a freestanding (001)-oriented HfO₂ thin film 6 cation layers thick, cut from the ferroelectric orthorhombic Pca2_1 phase (polar axis c, 1×2 cell, with 2 × (OH⁻ added on the positive face and H⁺ added on the negative face), doped with 1 Ta for Hf and 1 N for O per 52 Å² cell, dopants in the outermost cation layer at the polarization's negative face) was studied in r2SCAN+rVV10 (remark: this method missed its lab check; includes a lasting rearrangement of the host), where its segregation energy from the film's middle (negative if favorable) equals -1.125 eV per Ta.

Mg_Hf in monoclinic ordered Hf₀.₅Zr₀.₅O₂ (Pc, no. 7) (polar orthorhombic phase, Hf and Zr in alternate (001) planes, charge -1, spin 1/2, about C1 symmetry, nucleus: O with 2 Zr at 2.05 to 2.14 Å and 1 Hf at 2.14 Å, 2.79 Å from the atom with the most spin) was studied in DFT-HSE06, where its isotropic ¹⁷O hyperfine coupling a equals -5.26 MHz, its axial ¹⁷O hyperfine coupling b (A∥ = a + 2b) equals -4.04 MHz, its quadrupole coupling eQVzz/h of ¹⁷O equals 2.23 MHz, its field-gradient asymmetry η equals 0.73, its net spin on the atom (in its Voronoi cell) equals 0.021 electrons and its net s spin on the atom (in its PAW sphere) equals 0.001 electrons.

Intact adsorbed acetylacetone (enol) on clean (0001) surface of ruthenium (coverage 0.99 per nm²) was studied in r2SCAN on r2SCAN+rVV10 geometries, where its work function with the adsorbate equals 3.90 eV.

surface decomposition of CH₃C(CH)N* to CH₃CCH* + N* on the Si termination of Mo₃Si(110) was studied in harmonic transition-state theory on rev-vdW-DF2 (remark: this method missed its lab check on barriers), where its log10 of the forward rate constant in s⁻¹ (200 °C) equals -0.8, its log10 of the forward rate constant in s⁻¹ (300 °C) equals 1.7, its log10 of the forward rate constant in s⁻¹ (400 °C) equals 3.4 and its log10 of the backward rate constant in s⁻¹ (300 °C, per site at unit coverages) equals 7.5.

Within DFT-HSE06, Mo on Ti's site in rutile TiO2 (P42/mnm) is found to have a distance from the Mo atom to its nearest neighbour, O (charge -1) of 2.05 Å and a displacement of the Mo atom from the lattice site (charge -1) of 0.00 Å.

P42/nmc-phase ZrO₂ whose cation sites are 6.25% Sc and whose O sites are 1.56% vacant, the vacancies compensating the dopant (clamped to the polar phase's (111) plane at +3% biaxial strain, in its own lowest orientation, one quasi-random Zr30Sc2O63 cell) was studied in DFT-PBEsol (remark: not checked against measurements; the tetragonal cell is distorted, and is tetragonal only on average), where its shortest edge of the pseudocubic cell equals 5.119 Å, its middle edge of the pseudocubic cell equals 5.131 Å and its longest edge of the pseudocubic cell equals 5.232 Å.

the reaction AlH(N(CH3)2)2* → AlH(N(CH3)2)* + N(CH3)2* on Al-terminated γ-TiAl(110) was studied in optB88-vdW//rev-vdW-DF2 (remark: this method puts whole depositions too far uphill), where its reaction energy (each species adsorbed separately) equals 0.35 eV.

Within a collision-limit estimate on ωB97M(2)//PBE0-D3(BJ), the gas-phase reaction InBr3(py) → InBr3 + pyridine (py: pyridine) (remark: not checked against measurements) is found to have a log10 of an upper bound on the high-pressure rate constant in s⁻¹ (200 °C) of 3.4, a log10 of an upper bound on the high-pressure rate constant in s⁻¹ (300 °C) of 6.0 and a log10 of an upper bound on the high-pressure rate constant in s⁻¹ (400 °C) of 7.8.

Within r2SCAN+rVV10, a free-standing (010) nanosheet of β-Ga₂O₃ (C2/m) containing 3 layers of cations (indexed on a 12.2 × 3.0 × 5.8 Å cell, bare) (remark: not checked against measurements; the film left that phase as it relaxed, and what it became depends on the search) is found to have an excess energy per surface area (mean of both faces, relative to the crystal) of 1.343 J/m², an energy relative to the bulk β (C2/m) phase of 965.8 meV per cation and a magnitude of the difference between its faces' vacuum levels of 0.00 eV.

the CHC(O)O* + O* → CC(O)O* + OH* step on the (110) surface of Mo was studied in harmonic transition-state theory on RPBE//rev-vdW-DF2, where its log10 of the forward rate constant in s⁻¹ (200 °C, per site at unit coverages) equals -4.0, its log10 of the forward rate constant in s⁻¹ (300 °C, per site at unit coverages) equals -1.1, its log10 of the forward rate constant in s⁻¹ (400 °C, per site at unit coverages) equals 0.9 and its log10 of the backward rate constant in s⁻¹ (300 °C, per site at unit coverages) equals 9.4.

Al_In-H complex near the a-HfO₂/a-In₃GaZn₂O₈ interface (6.9 Å into the amorphous In3GaZn2O8 from interface 1) was studied in DFT-HSE06 (remark: one site in one model), where its net spin moment (charge state +1) equals 0.00 μB.

Within LAK ΔSCF on r2SCAN geometries, an O atom (of a hydroxyl; neighbours Zn at 2.06 Å (which has 4 O), Zn at 2.11 Å (4 O), In at 2.25 Å (6 O); H at 1.001 Å; 1.0 Å from the defect) at interstitial H (charge +1; as a hydroxyl; nearest metals Zn at 2.4 Å, Zn at 2.5 Å, In at 2.5 Å, Zn at 2.5 Å and Ga at 2.6 Å) in non-crystalline In–Ga–Zn oxide with [In]:[Ga]:[Zn] = 5:1:6 (remark: a learned potential made the glass; without the cell's charged background, about 0.2 eV higher per unit of positive charge) is found to have a core-level O 1s binding-energy shift (relative to its element's mean in the defect-free film) of 1.47 eV.

Within scalar-relativistic r2SCAN, an isolated pair of neutral K and Ti atoms (lowest electronic state found) is found to have a highest occupied orbital energy (0.2 Å apart) of -6.50 eV, a highest occupied orbital energy (0.25 Å apart) of -4.85 eV, a highest occupied orbital energy (0.3 Å apart) of -4.42 eV, a highest occupied orbital energy (0.35 Å apart) of -4.52 eV, a highest occupied orbital energy (0.4 Å apart) of -3.17 eV and a highest occupied orbital energy (0.45 Å apart) of -5.04 eV.

Within rev-vdW-DF2, solid Sc(C8H17N2)3 (C8H17N2 has SMILES CC[N-]C(C)=NC(C)(C)C) (molecular crystal, space group P21/c, 4 formula units per primitive cell, hypothetical packing copied from the Gd analogue) is found to have a mean Sc-N bond length of 2.227 Å, a shortest intermolecular H-H contact of 2.04 Å, a shortest intermolecular C-H contact of 2.75 Å and a shortest intermolecular N-H contact of 2.81 Å.

O-deficient site (V_O) with 2 H added, close to the a-SiO₂/a-InGaZnO₄ interface (0.7 Å into the amorphous InGaZnO4 from interface 2) was studied in DFT-HSE06 (remark: one site in one model; the passivant doesn't stay bonded at the defect; its depth differs with its charge), where its net spin moment (charge state +4) equals 0.00 μB.

An O atom (bonded to 3 Zn at 1.90 to 1.94 Å) (the lower in coupling of 2 such) in non-crystalline Ga-Zn oxide of metal composition Ga:Zn = 1:5 (defect-free, quenched sample 1) was studied in LAK on r2SCAN geometries (remark: such values missed their lab check; a learned potential made the glass; the sign means little, as η is near 1), where its quadrupole coupling C_Q of ¹⁷O equals -2.19 MHz.

Within r2SCAN+rVV10, trimethylaluminium adsorbed on a full inhibitor layer of (dimethylamino)trimethylsilane (bound by SiMe3(NMe2) + H* → SiC3H9* + C2H7N; 2.7 per nm²), less one molecule per cell, on amorphous Al₂O₃ surface with an OH density of 7.2 nm⁻² (1.11 nm² cell) (remark: not checked against measurements; one patch of a glass that a learned potential made; the slab has a lower form) is found to have a molecular adsorption energy (negative if bound) of -1.80 eV.

anatase TiO2 with 1 Sc for Ti and 1 interstitial Li in 8 formula units (lowest arrangement found, stress-free) was studied in HSE06 on r2SCAN+rVV10 geometries (remark: the same calculation in r2SCAN+rVV10 missed its lab check; these methods wrongly put other TiO2 phases below rutile), where its energy relative to the rutile phase equals -105.3 meV per formula unit.

the gas-phase dissociation TeBr(NH2) → TeBr + NH2 was studied in B2GP-PLYP-D3(BJ)//ωB97X-D3(BJ) (remark: not checked against measurements), where its bond dissociation energy at 0 K equals 2.26 eV.

a free-standing (010) film of 6 cation layers cut from polar orthorhombic (Pca21) HfO2 (polar axis c, with 2 H2O taken up on each face per 26 Å² cell) was studied in PBEsol on r2SCAN+rVV10 geometries (remark: the same calculation in r2SCAN+rVV10 missed its lab check), where its surface energy (mean of both faces, relative to the crystal and free H2O at 0 K) equals -0.2 J/m2 and its energy change from the bare film (per H2O taken up, negative if favorable) equals -1.736 eV.

Within ωB97M-V/SMD//B3LYP-D4, the third intermediate in the aqueous cleavage of the Si-O bond of Si(OSiH3)F2-OSiH3 (a cluster model of SiO2) by HF (6 further explicit waters, etchant at 1 mol/L, associative path; at this point: adduct) is found to have a Si-O Wiberg bond order (bond to the leaving group) of 0.39, an intrinsic atomic orbital charge on the central Si of 1.94 e and an intrinsic atomic orbital charge on the leaving O of -0.85 e.

The 24 In atoms in melt-quenched amorphous InGaZnO₄ (quench rate 270 K/ps) (defect-free, quenched sample 5) was studied in LAK on r2SCAN geometries (remark: such values missed their lab check, which had only other elements; a learned potential made the glass), where its mean size of the quadrupole coupling C_Q of ¹¹⁵In (over all) equals 212 MHz, its mean size of the quadrupole coupling C_Q of ¹¹⁵In (over the 14 bonded to 5 O) equals 231 MHz and its mean size of the quadrupole coupling C_Q of ¹¹⁵In (over the 9 bonded to 6 O) equals 174 MHz.

Within PBEsol ΔSCF on r2SCAN geometries, interstitial H in zinc-blende GaP (F-43m) (charge -1, atom: P with 4 Ga at 2.35 to 2.68 Å, 4.4 Å from the defect) (remark: such values missed their lab check, which had only other elements) is found to have a core-level P 2p binding-energy shift (relative to the perfect crystal) of -0.64 eV.

CH₃C(CH₃)(O)N(ads) → CH₃C(CH₃)N(ads) + O(ads) on the Cu(111) surface was studied in rev-vdW-DF2, where its C-O distance in the transition state (breaking bond) equals 1.86 Å, its magnitude of the transition state's imaginary frequency (rigid slab) equals 395 cm-1, its net Bader charge on the adsorbate in the transition state equals -1.30 e and its zero-point correction to the forward barrier equals -0.04 eV.

dissociative electron attachment to gas-phase HSCH₂CH₂SH giving HSCHCH₂SH⁻ (a weakly bound complex of fragments) + H (parent molecule: 1,2-ethanedithiol) was studied in ωB97M-V//ωB97X-D3(BJ) (remark: not checked against measurements), where its thermochemical threshold energy at 0 K equals 1.56 eV.

Within r2SCAN+rVV10, Ni(111) under 1.5% of biaxial compression is found to have a work function of 5.0 eV.

Within PBEsol (partly with r2SCAN force constants) + T-matrix and Boltzmann transport, interstitial Zn in C (Fd-3m) (charge -1, 1 unpaired electron, no free-carrier scattering, 1e20 defects/cm³) (remark: the same calculation in r2SCAN missed its lab check on dopants that give free carriers; leaves out scattering by the defect's spin or reorientation; from a small supercell, whose images affect the defect strongly) is found to have a lattice thermal conductivity at 300 K (with only the defect's force-constant change, as if it had no mass) of 703 W/(m K).

The reaction RuCp2 → C10H9Ru* + H* (by C-H scission, on the surface's metal atoms; RuCp2 = bis(cyclopentadienyl)ruthenium) at a full inhibitor layer of aniline (bound by aniline → C6H6N* + ½ H2; 4.5 per nm²), less one molecule per cell, on bare TiN(100) (1.78 nm² cell) was studied in r2SCAN+rVV10 (remark: not checked against measurements; an unconfirmed saddle), where its transition-state energy (relative to the separated reactants) equals -0.09 eV, its activation barrier (from the adsorbed state) equals 1.27 eV and its shift of the transition-state energy by the inhibitor (inhibited less uninhibited surface, each at its best site) equals -0.83 eV.

Within DFT-r2SCAN, layered hexagonal (held flat) GaN with Mg on 4.17% of the cation sites and Nb on 2.08% of the cation sites (stress-free, one quasi-random Ga45Mg2NbN48 cell) (remark: not checked against measurements) is found to have an energy relative to the wurtzite phase of 437.3 meV per formula unit.

A surface O atom (bonded to H and Si, and to B of the adsorbate; donating an H bond to O; 0.1 Å below the adsorbate-free surface's top heavy atom) beside intact adsorbed BBr3 on hydroxylated α-cristobalite SiO₂(101) (single silanols, 4.9 OH/nm²) (coverage 0.61 per nm²) was studied in r2SCAN+rVV10, where its bond length O-H equals 0.99 Å, its bond length O-Si equals 1.71 Å, its bond length O-B (to the adsorbate) equals 1.55 Å and its hydrogen-bond length from H to its acceptor (donated to O) equals 1.90 Å.

Within PBE0-D3(BJ), the gas-phase reaction PtMe2(cod) + HF → PtMeF(cod) + CH4 (cod: 1,5-cyclooctadiene) is found to have a magnitude of the transition state's imaginary frequency of 991 cm-1, a F-H distance in the transition state (breaking bond) of 1.246 Å, a Pt-C distance in the transition state (breaking bond) of 2.341 Å, a C-H distance in the transition state (forming bond) of 1.320 Å and a Pt-F distance in the transition state (forming bond) of 2.383 Å.

a pair of neutral Ti and Ba atoms in vacuum (lowest electronic state found, spin-unrestricted) was studied in scalar-relativistic r2SCAN (remark: spin-contaminated, so the true ground state's may differ), where its net number of unpaired spins (0.45 Å apart) equals 2.